freestanding (010)-oriented monoclinic Hf₀.₅Zr₀.₅O₂ (P21/c) thin film with a thickness of 6 cation layers, alternating Hf and Zr planes, 1 × (2 N substituted for 3 O) per 27 Å² cell on each surface by PBEsol on r2SCAN+rVV10 geometries (remark: not checked against measurements) => magnitude of the difference between its faces' vacuum levels 0.08 eV